{"compound": "NpNa₃Br₆", "space_group": "P2₁/c", "system": "Np-237 Mossbauer data", "method": "r2SCAN", "isomer shift against NpAl2 (Np) [mm/s]": 29}
{"compound": "NpAc₂Tl₃Te₆", "space_group": "C2/m", "system": "Np-237 Mossbauer data", "method": "r²SCAN+rVV10", "isomer shift against NpAl2 (Np) [mm/s]": 24}